DFT results

Calculations on an isolated sheet of BiSbI6 (-2% uniaxial strain along the shortest lattice vector) with r²SCAN yield an ionization potential of 6.5 eV.

With r²SCAN, we obtain for a sheet of TiBr2 (+2.4% uniaxial strain along a shortest lattice vector) an ionization potential of 4.5 eV.

Calculations on an isolated sheet of BiSbTe3 (biaxially strained in plane by +1%) with LDA yield an ionization potential of 5.4 eV.

With HSE03, we obtain for a sheet of BiAsSe2Te (-1% biaxial strain in its plane) (remark: doubtful) an ionization potential of 6.0 eV.

Calculations on an isolated sheet of WO2 with rSCAN yield an ionization potential of 6.6 eV.

Calculations on an isolated sheet of SnBiSbSe4 with PBE (remark: doubtful) yield an ionization potential of 5.5 eV.

Calculations on an isolated sheet of ordered SnSe0.5S0.5 (same cell size and shape as Ge2SeS) with rev-vdW-DF2 yield an ionization potential of 4.3 eV.

Calculations on an isolated sheet of TiSnTeSSe2 (biaxially strained in plane by +2%) with PBEsol yield an ionization potential of 5.6 eV.

Calculations on an isolated sheet of W2MoS6 (+2.4% uniaxial strain along the shortest lattice vector) with PBEsol yield an ionization potential of 5.9 eV.

Calculations on an isolated sheet of ordered HfS1.5Se0.5 with HSE06@PBE yield an ionization potential of 6.5 eV.

With PBE, we obtain for an isolated sheet of GaSe (uniaxially strained in-plane by +3%, normal to a shortest lattice vector, remaining dimensions unchanged) an ionization potential of 5.7 eV.

Calculations on a sheet of Hf2ZrS6 (-0.75% biaxial strain in its plane) with PBE yield an ionization potential of 6.3 eV.

With PBE+D3(BJ), we obtain for an isolated sheet of ordered InTe0.25Se0.625S0.125 (uniaxially strained in-plane by +3%, normal to a shortest lattice vector, remaining dimensions unchanged) an ionization potential of 5.8 eV.

Calculations on an isolated sheet of SnTe (uniaxially strained in-plane by +1.5%, normal to a shortest lattice vector, remaining dimensions unchanged) with PBEsol (remark: doubtful: the k-points may have missed a band edge, or a crossing of bands) yield an ionization potential of 4.1 eV.

With r²SCAN, we obtain for an isolated sheet of ordered InTe0.25Se0.25S0.5 (+1% in-plane uniaxial strain perpendicular to the shortest lattice vector) (remark: doubtful) an ionization potential of 6.1 eV.

With PBE0@PBE, we obtain for an isolated sheet of NbSeSCl2 an ionization potential of 5.9 eV.

With r²SCAN+D4, we obtain for an isolated sheet of ordered AlSe0.5S0.5 (biaxially strained in plane by +3%) an ionization potential of 6.1 eV.

Calculations on a sheet of AsP (-1.5% biaxial strain in its plane) with PBE+D3 yield an ionization potential of 4.3 eV.

Calculations on an isolated sheet of TiSnS4 (biaxially strained in plane by -2.4%) with r²SCAN yield an ionization potential of 6.5 eV.

With LDA, we obtain for an isolated sheet of ScGe2SbS5 (remark: doubtful) an ionization potential of 6.7 eV.

Calculations on an isolated sheet of Sb2Te3 with PBE yield an ionization potential of 4.9 eV.

Calculations on an isolated sheet of InSb3Te6 with PBEsol (remark: doubtful) yield an ionization potential of 4.9 eV.

Calculations on an isolated sheet of Sb2O3 with r²SCAN yield an ionization potential of 5.9 eV.

Calculations on an isolated sheet of ordered BiSbS1.5TeSe0.5 with PBE (remark: doubtful) yield an ionization potential of 5.1 eV.